Calculated properties

formula; space group; theory; remark; result
Zn3LuAs3; P63/mmc; HSE06; -; "calculated E_g (direct) 1.35 eV; calculated fundamental gap including spin–orbit effects 0.71 eV; ρ_calc 6.63 g/cm3; ΔE vs. competing phases 13 meV atom⁻¹"
La2Sr2O5; Cmce; r²SCAN+rVV10; -; calculated E_g (direct) 3.90 eV
V2In2O7; C2/m; r²SCAN+U; -; calculated E_g (direct) 0.75 eV
Nd2Pt2O7; Fd-3m; HSE06; 4f levels left out; calculated E_g (direct) 3.14 eV
MoAl2O6; P42/mnm; HSE06; -; "calculated E_g (direct) 2.21 eV; calculated fundamental gap including spin–orbit effects 2.21 eV"
Au3AsSe4; Pmn21; HSE06; -; "calculated E_g (direct) 0.37 eV; calculated fundamental gap including spin–orbit effects 0.26 eV"
Sr3ZnON2; P4/mmm; r²SCAN; -; calculated E_g (direct) 1.38 eV
RuSi4P4; P1; HSE06; -; calculated E_g (direct) 2.43 eV